Calculated properties

## Ga5Sb2AsS3 (space group Pmm2)
PBEsol results
remark: doubtful: the gap is so narrow that the bands may be inverted
conduction-band effective mass: 0.21 m_e